First-principles data

| Crystal | Space group | Method | ΔH$_{f}$ [eV/atom] |
|---|---|---|---|
| Rh$_{2}$Y$_{3}$Si$_{3}$ | Cmcm | r²SCAN | -1.1 |